Calculated properties

1. LaCo4 [I4/mmm]: r2SCAN electrons per atom (filled shells, La 5d) 2.5, band centre from the Fermi level (filled shells, La 5d) -2.57 eV, electrons per atom (filled shells, La 4f) 0.2, band centre from the Fermi level (filled shells, La 4f) -1.86 eV, electrons per atom (filled shells, Co 3d) 7.7, band centre from the Fermi level (filled shells, Co 3d) -2.80 eV
2. Ga2RhSc8 [C2/m]: r2SCAN electrons per atom (filled shells, Ga 4p) 2.9, band centre from the Fermi level (filled shells, Ga 4p) -2.06 eV
3. Cu3Ga8Y3 [C2/m]: r2SCAN electrons per atom (filled shells, Ga 4p) 2.3, band centre from the Fermi level (filled shells, Ga 4p) -3.48 eV
4. Ce2Cs3PuTe6 [C2/m]: r2SCAN+rVV10 electrons per atom (filled shells, Pu 5f) 5.3, band centre from the valence band top (filled shells, Pu 5f) -1.06 eV, electrons per atom (filled shells, Te 5s) 1.7, band centre from the valence band top (filled shells, Te 5s) -10.57 eV, electrons per atom (filled shells, Te 5p) 4.7, band centre from the valence band top (filled shells, Te 5p) -2.03 eV
5. CrS3U [Pnma]: r2SCAN electrons per atom (filled shells, Cr 3d) 4.7, band centre from the Fermi level (filled shells, Cr 3d) -2.80 eV, electrons per atom (filled shells, U 6d) 2.2, electrons per atom (filled shells, U 5f) 3.0, band centre from the Fermi level (filled shells, U 5f) -0.91 eV, electrons per atom (filled shells, S 3p) 4.6
6. Li2BiNpTe4 [P2/m]: r2SCAN+rVV10 electrons per atom (filled shells, Te 5s) 1.8, band centre from the valence band top (filled shells, Te 5s) -10.67 eV, electrons per atom (filled shells, Te 5p) 4.6, band centre from the valence band top (filled shells, Te 5p) -2.25 eV
7. Ba3V4O13 [C2/c]: r2SCAN electrons per atom (filled shells, Ba 5p) 5.9, band centre from the valence band top (filled shells, Ba 5p) -9.89 eV, electrons per atom (filled shells, V 3d) 3.0, band centre from the valence band top (filled shells, V 3d) -2.88 eV, electrons per atom (filled shells, O 2p) 4.9, band centre from the valence band top (filled shells, O 2p) -1.84 eV
8. Ge5Mn3Y2 [Ibam]: r2SCAN electrons per atom (filled shells, Ge 4p) 3.0, band centre from the Fermi level (filled shells, Ge 4p) -3.50 eV
9. SrBiGaO5 [C2/c]: r2SCAN electrons per atom (filled shells, Bi 6s) 1.0, band centre from the valence band top (filled shells, Bi 6s) -8.49 eV, electrons per atom (filled shells, Bi 6p) 1.1, band centre from the valence band top (filled shells, Bi 6p) -3.70 eV, electrons per atom (filled shells, Ga 4s) 0.5, band centre from the valence band top (filled shells, Ga 4s) -5.23 eV
10. Al7In6 [R-3m]: r2SCAN electrons per atom (filled shells, In 5s) 1.2, band centre from the Fermi level (filled shells, In 5s) -4.46 eV, electrons per atom (filled shells, In 5p) 1.7, band centre from the Fermi level (filled shells, In 5p) -3.91 eV, electrons per atom (filled shells, Al 3p) 2.0, band centre from the Fermi level (filled shells, Al 3p) -4.30 eV
11. Tl2Ag2ZrSe4 [C2/m]: r2SCAN+rVV10 electrons per atom (filled shells, Tl 6s) 1.9, band centre from the valence band top (filled shells, Tl 6s) -4.95 eV, electrons per atom (filled shells, Tl 6p) 1.0, electrons per atom (filled shells, Ag 4d) 9.8, band centre from the valence band top (filled shells, Ag 4d) -4.23 eV, electrons per atom (filled shells, Zr 4d) 2.6
12. marcasite-type NiSb2: r2SCAN electrons per atom (filled shells, Ni 3d) 8.9, band centre from the Fermi level (filled shells, Ni 3d) -2.52 eV, electrons per atom (filled shells, Sb 5s) 1.8, band centre from the Fermi level (filled shells, Sb 5s) -9.49 eV, electrons per atom (filled shells, Sb 5p) 3.3, band centre from the Fermi level (filled shells, Sb 5p) -3.39 eV
13. GaPd3Si4Y2 [P-4m2]: r2SCAN electrons per atom (filled shells, Ga 4p) 2.3, band centre from the Fermi level (filled shells, Ga 4p) -4.73 eV, electrons per atom (filled shells, Si 3p) 2.9, band centre from the Fermi level (filled shells, Si 3p) -3.85 eV
14. O6Se2Sn [P21/c]: r2SCAN electrons per atom (filled shells, Sn 5s) 0.6, band centre from the valence band top (filled shells, Sn 5s) -7.32 eV, electrons per atom (filled shells, Sn 5p) 1.0, band centre from the valence band top (filled shells, Sn 5p) -4.85 eV, electrons per atom (filled shells, Se 4p) 2.1, band centre from the valence band top (filled shells, Se 4p) -4.64 eV
15. Ca3Ge4La3 [Amm2]: r2SCAN electrons per atom (filled shells, Ge 4p) 3.3, band centre from the Fermi level (filled shells, Ge 4p) -1.72 eV
16. Po3ThTl2 [C2/m]: r2SCAN+rVV10 electrons per atom (filled shells, Th 6d) 2.4, band centre from the valence band top (filled shells, Th 6d) -2.41 eV, electrons per atom (filled shells, Th 5f) 0.5, band centre from the valence band top (filled shells, Th 5f) -1.14 eV, electrons per atom (filled shells, Tl 6s) 1.9, band centre from the valence band top (filled shells, Tl 6s) -5.02 eV